Compound; Symmetry; Case; Functional; Remark; Result
single Cu_ad on clean NiSi(010) (standard Pnma setting, b shorter than a and c); -; -; r²SCAN+rVV10; "the adatom is metastable, as it's lower once it enters or rearranges the surface; the thin slab distorts; the surface is metastable, as it has a lower form"; "distance to the nearest Si atom (at its lowest site) 2.28 Å; height above the clean surface's outermost atom (at its lowest site) 0.61 Å; Bader charge (at its lowest site) -0.06 e; magnitude of its Hirshfeld spin moment (at its lowest site) 0.00 μB"
alpha-quartz SiO2; P3221, No. 154; Li_Si center; r2SCAN meta-GGA; -; "unpaired electrons (charge +3) 0.0; unpaired electrons (charge +2) 1; unpaired electrons (charge +1) 0.0; unpaired electrons (charge 0) 1; unpaired electrons (charge -1) 0.0; unpaired electrons (charge -2) 1"
wurtzite GaN; P63mc; Mn on Ga's site, charge 0, spin 2, about C3v symmetry, nucleus: Ga with 4 N at 1.93 to 1.96 Å, 3.19 Å from the atom with the most spin, mean of 6 alike; HSE06 hybrid DFT; -; "net spin on the atom (in its Voronoi cell) 0.010 electrons; net s spin on the atom (in its PAW sphere) 0.003 electrons; net p spin on the atom (in its PAW sphere) 0.004 electrons; net d spin on the atom (in its PAW sphere) 0.003 electrons"
substitutional F on the O site in amorphous In-Ga-O (In:Ga = 1:2); -; threefold O site in the pristine host with Ga at 1.82 Å and In at 2.10 and 2.21 Å, EF = EC, ½F2 and ½O2 as references; r2SCAN meta-GGA; "a learned potential made the glass; not checked against measurements; one site in one model"; formation energy (charge +1) -1.00 eV
NH2/NH-terminated β-Si3N4(0001) (6.0 NH2/nm², 6.0 NH/nm²); -; "etch step (*N)2(*NH)Zr(NH2) + HF(g) → (*N)2(*NH)ZrF + NH3(g) (HF replacing NH2; Zr in place of the reacting Si atom; the site also has a dative bond to *NH), lateral cell size: 1.50 nm²"; rev-vdW-DF2//r²SCAN+rVV10; not checked against measurements; "reaction energy (from the separated reactants to the separated products) -1.38 eV; reaction energy (from the separated reactants to the adsorbed products, before desorption) -1.79 eV; desorption energy of the gaseous product 0.42 eV"
7-cation-layer rutile (P42/mnm) SnO2(001) slab in vacuum; -; bare surfaces; HSE06 on r²SCAN+rVV10 geometries; "not checked against measurements; the k-mesh can miss a band edge"; "ionisation energy (mean of both faces) 7.47 eV; electron affinity (mean of both faces) 5.21 eV; calculated band gap (counting any surface states) 2.26 eV"
the reaction Ta(NH2)F4* + H* → Ta(NH2)F3* + HF* on N-terminated ε-TaN(10-11); -; -; RPBE//rev-vdW-DF2; a reactant or product has no intact minimum; activation barrier from the separately adsorbed reactants 2.15 eV
ZnO (space group P63mc) doped with 2.6×10²¹ cm⁻³ Mo (6.25% of the Zn sublattice); -; periodic dopants in charge state q = 0, undoped lattice parameters from r2SCAN, w/o SOC; TASK on r²SCAN geometries; "not checked against measurements; the band is ill-defined, so it's taken as rigid; dopant states pin the Fermi level, so the carrier count is an estimate"; Fermi level above the conduction band edge 1.441 eV
hydroxylated (001) surface of monoclinic HfO2, bearing 7.6 bridging OH groups per square nanometre; -; reaction O-H* + TaCl5 → O-TaCl4* + HCl (first ligand exchange), 1.06 nm² simulation cell; r²SCAN+rVV10; not checked against measurements; "adsorption energy before reaction (negative if bound) -2.28 eV; reaction energy (from the separated reactants to the separated products, at the best site found) -1.95 eV"
otherwise hydrogen-terminated silicon (001)-(2×1) with one arsenic atom just below the adsorption site; -; reaction Cl* + H* → HCl(g) (recombinative desorption) at the two atoms of one dimer (Si-Cl and Si-H), 2.36 nm² simulation cell; transition-state theory on r²SCAN+rVV10; this method missed its lab check on barriers; "log10 of the rate constant of crossing the barrier in s⁻¹ (400 °C) -1.3; log10 of the rate constant of crossing the barrier in s⁻¹ (600 °C) 2.2; log10 of the rate constant of crossing the barrier in s⁻¹ (800 °C) 4.3; log10 of the rate constant of crossing the barrier in s⁻¹ (1000 °C) 5.9"
fluorinated α-Al2O3(0001), with 15.3 bridging F per nm²; -; etch step *AlF3 + HCl(g) → *AlF3-Cl + H (on 1 O) (HCl splitting its H-Cl bond), in-plane supercell area: 1.37 nm2; r²SCAN+rVV10; "not checked against measurements; a lower path may exist; a surface atom is also pulled from its site"; "activation barrier (from the adsorbed state) 4.48 eV; transition-state energy (relative to the separated reactants) 4.32 eV; overall barrier (largest rise from any state to a later one) 4.48 eV"
Mo(110) with 0.9 Br per nm² on its terrace; -; etch step *MoBr2 + *Br → MoBr3(g) (the Mo is an adatom, and takes Br from the terrace), 1.12 nm² cell; r²SCAN+rVV10; "other bonds change too; the saddle may be that of another motion"; zero-point correction to the activation barrier -0.01 eV
Ir(111) (clean surface); -; Al atom (bonded to 2 Cl and C, and to 3 Ir of the surface) of intact adsorbed AlMeCl2, adsorbate coverage of 0.98 per nm²; r²SCAN+rVV10; -; "shortest bond length Al-Cl 2.11 Å; longest bond length Al-Cl 2.24 Å; bond length Al-C 2.27 Å; shortest bond length Al-Ir (to the surface) 2.44 Å; longest bond length Al-Ir (to the surface) 2.92 Å; height above the adsorbate-free surface's top heavy atom 2.1 Å"
CH3O(ads) → HCHO(ads) + H(ads) on the Cu(111) surface; -; -; rev-vdW-DF2; -; "C-H distance in the transition state (breaking bond) 1.62 Å; magnitude of the transition state's imaginary frequency (rigid slab) 810 cm-1; net Bader charge on the adsorbate in the transition state -0.50 e; zero-point correction to the forward barrier -0.21 eV"
the reaction Ru(dmpd)* + O* → Ru(CH3C(CH2)CHC(CH2)CH2)* + OH* on Ru(10-15); -; dmpd: 2,4-dimethylpentadienyl; rev-vdW-DF2; -; "C-H distance in the transition state (breaking bond) 1.58 Å; H-O distance in the transition state (forming bond) 1.12 Å; magnitude of the transition state's imaginary frequency (rigid slab) 919 cm-1; net Bader charge on the adsorbate in the transition state -0.90 e; zero-point correction to the forward barrier -0.16 eV"
rutile TiO2 with 3 Te for Ti in 8 formula units; -; one quasi-random cell, stress-free, space group C2, the ideal rutile cell's axes a ≤ b; DFT (PBEsol); "not checked against measurements; undoped rutile TiO2 comes out much too soft; includes local shifts around the defects"; "mean polar displacement of Ti along a 0.172 Å; mean polar displacement of Ti along b 0.172 Å; mean polar displacement of Ti along c 0.000 Å"
gaseous SiBr; -; name: bromosilylidyne radical; binary-encounter-Bethe (BEB) theory on Hartree-Fock orbitals with an ωB97M-V threshold; not checked against measurements; "electron-impact ionization rate coefficient (Maxwellian electrons, kT = 2 eV) 7.7e-16 m³/s; electron-impact ionization rate coefficient (Maxwellian electrons, kT = 3 eV) 4.1e-15 m³/s; electron-impact ionization rate coefficient (Maxwellian electrons, kT = 5 eV) 1.9e-14 m³/s; electron-impact ionization rate coefficient (Maxwellian electrons, kT = 10 eV) 7.7e-14 m³/s"
a regular Si-O bond near the interface of orthorhombic Hf0.5Zr0.5O2(100) on amorphous SiO2; -; 0.6 Å into the amorphous SiO2 from interface 1, total charge 0, reaction: among the atoms of Si-O + HF, a step that breaks Hf-O, Hf-O, Si-O, Si-F and O-H and forms Hf-O, Hf-O, Si-F, Si-O and O-H; HISS; "one path at one site in one model; may include a change elsewhere in the stack; not checked against measurements"; reaction energy (final less initial state) 2.08 eV
the gas-phase dissociation SiCpMe2⁺ → SiMe2 + Cp⁺; -; -; ωB97M-V//ωB97X-D3(BJ); not checked against measurements; dissociation energy at 0 K 4.82 eV
the reaction (Cp)* → cyclo[CCHCHCHCH]* + H* on Al-terminated RuAl(100); -; -; r²SCAN+rVV10//rev-vdW-DF2; not checked against measurements; reaction energy (each species adsorbed separately) 0.59 eV
H-terminated Si(001)-(2×1) with rebonded SB steps; -; reaction H* + H* → H2(g) (recombinative desorption) at two neighbouring rebonded atoms at a step's foot (Si-H and Ge-H), 4.73 nm² simulation cell; r²SCAN+rVV10; -; "H-H distance at the transition state (a bond that the reaction forms) 0.79 Å; Si-H distance at the transition state (a bond that the reaction breaks) 2.34 Å; Ge-H distance at the transition state (a bond that the reaction breaks) 2.37 Å; lower bound on the transition state's imaginary frequency 226 cm-1"
monoclinic ZrO2; P21/c, No. 14; Hg_Zr center, spin-polarized, total moment 1 μB at charge state -1 and 0 μB at charge state -2; HISS; "one charge is never the lowest (negative U); the host also self-traps holes; such values missed their lab check"; "vertical emission energy if radiative (hole capture at charge -2) 0.78 eV; vertical photoionization energy (hole release from charge -1) 2.96 eV"
PbTa3S6; P63/mcm; r2SCAN structure; LAK; -; "ballistic conductance per area (across the (0001) plane) 0.0585 ×10¹⁵ S/m²; ballistic conductance per area (across the (10-10) plane) 0.241 ×10¹⁵ S/m²; ballistic conductance per area (across the (11-20) plane) 0.243 ×10¹⁵ S/m²; ballistic conductance per area (across the (10-11) plane) 0.229 ×10¹⁵ S/m²"
Ruddlesden-Popper phase Sr2TiO4 with 2 La-for-Sr and 2 Sc-for-Ti substitutions per 4 formula units; -; lowest arrangement found, stress-free, space group Pc, the ideal Ruddlesden-Popper cell's axes a ≤ b; DFT (PBEsol); "not checked against measurements; includes local shifts around the defects"; "mean polar displacement of Ti along a 0.017 Å; mean polar displacement of Ti along b 0.017 Å; mean polar displacement of Ti along c 0.078 Å; ionic polarization from formal charges 6.3 μC/cm²"
isolated slab with 6 metal-atom layers built from bulk ferroelectric Pca21 ZrO2 in the (001) orientation; -; polar along c, 1×2 in-plane supercell, 2 ion pairs adsorbed (OH⁻ on the positive side, H⁺ on the negative side), 1 substitutional strontium on zirconium sites and 1 oxygen vacancy per 53 Å² supercell, dopants in the cation plane nearest the positive polar surface; PBEsol on r²SCAN+rVV10 geometries; the same calculation in r2SCAN+rVV10 missed its lab check; segregation energy from the film's middle (negative if favorable) -1.177 eV per Sr
TS1 structure on the aqueous-phase pathway for Si–N scission of Si(OH)3-NHSi(CH3)3 (a molecular model of SiCN) by the OH⁻ anion; -; "3 further explicit waters, etchant at 1 mol/L, associative path; at this point: Si-O forms"; ωB97M-V/SMD//B3LYP-D4; -; "Si-N Wiberg bond order (bond to the leaving group) 0.74; intrinsic atomic orbital charge on the central Si 1.84 e; intrinsic atomic orbital charge on the leaving N -1.17 e; Si-O Wiberg bond order (forming bond) 0.22"
amorphous InGaZnO4 (cooled at 270 K/ps); -; "Ga atom (bonded to 4 O; 3.15 Å from the defect) at an O vacancy holding one H (charge -1; as H on metal; the missing O was bonded to 2 In and 1 Ga; nearest metals In at 1.8 Å, Ga at 2.1 Å, In at 2.4 Å, In at 3.5 Å and Ga at 3.5 Å)"; LAK on r²SCAN geometries; "such values missed their lab check; a learned potential made the glass; it may ionize in a larger cell; metals trap two of the electrons, and in HSE06 such forms are almost never as stable as charge +1"; quadrupole coupling C_Q of ⁷¹Ga 29.7 MHz
GeAsSe; Pnna, No. 52; Si_i center; HSE06 hybrid DFT; the guest may have taken a host atom's site; distance from the Si atom to its nearest neighbour, Ge (charge 0) 2.36 Å
Rb2Au3Tl; Pmma, No. 51; r2SCAN-optimized geometry with lattice parameters a < b < c; r²SCAN + spin-orbit coupling; -; "ballistic conductance per area (across the (001) plane) 0.0537 ×10¹⁵ S/m²; ballistic conductance per area (across the (100) plane) 0.0698 ×10¹⁵ S/m²; ballistic conductance per area (across the (010) plane) 0.0553 ×10¹⁵ S/m²; ballistic conductance per area (across the (110) plane) 0.0673 ×10¹⁵ S/m²; ballistic conductance per area (across the (101) plane) 0.0654 ×10¹⁵ S/m²; ballistic conductance per area (across the (011) plane) 0.0540 ×10¹⁵ S/m²"
gaseous InF3(C2H4); -; name: (ethylene)trifluoroindium; CCSD(T)//ωB97X-D3(BJ); not checked against measurements; "vertical ionization energy 12.60 eV; adiabatic ionization energy (the cation is rearranged) 10.42 eV; vertical electron affinity 0.14 eV; adiabatic electron affinity 1.85 eV; anion vertical detachment energy 3.19 eV"
In-site-doped In2O3 (Ia-3) with [Sb]/([Sb] + [In]) = 3.12% (9.5×10²⁰ cm⁻³); -; charge-neutral periodic doping, site bonded to 6 oxygen atoms, cell fixed to the undoped r2SCAN lattice, dopant site symmetry -3, no spin-orbit interaction; LAK on r²SCAN geometries; "the same calculation in HSE06 missed its lab check; another form is close in energy, and other methods may prefer it"; calculated change in the band gap on doping (between the host-like band edges) -0.147 eV
amorphous oxide of In and Ga in the atomic ratio 3:1; -; O atom (bonded to 1 In and 2 Ga at 1.86 to 2.14 Å), sample 1, generated by quenching, no defect introduced; LAK on r²SCAN geometries; "such values missed their lab check; a learned potential made the glass"; quadrupole coupling C_Q of ¹⁷O 4.21 MHz